compound; case; theory; remark; zero-point vibrational energy correction to the coadsorption energy of both reactants before reaction [eV]
amorphous SiO2 with 4.1 OH per nm²; etch step (*O)3Si(OH) + HF(g) + NH3(g) → (*O)3SiF + H2O(g) + NH3(g) (HF replacing OH, with NH3 as the proton's relay), at a site where one Si atom starts bonded to O at 1.59, O at 1.61, O at 1.64, O at 1.65 Å, 1.45 nm² cell; r2SCAN+rVV10; "a proton is already shared or passed in the adsorbed state; one patch of a glass that a learned potential made; one site of one small amorphous model; the surface is metastable, as it has a lower form"; 0.17